Computed values

PBE0-D3(BJ)/SMD//B3LYP-D4 gives the wet-etch step in which aqueous HF2⁻ breaks the Ti-O bond of the TiO2 cluster model Ti(OH)3-OTi(OH)3 (2 further explicit waters, etchant at 1 mol/L, a path on which the metal first binds the new group) (remark: this method missed its lab check; the change with temperature is unreliable; the metal has fewer neighbors than in many solids, so may react far more easily than its film; the metal may hold too few waters; ωB97M-V's barriers on metals are below measured ones; forms with a further bridge, which can be much lower, were left out) a log10 k (Eyring, per bond, k in s⁻¹, 80 °C, 1 M etchant) of 6.0.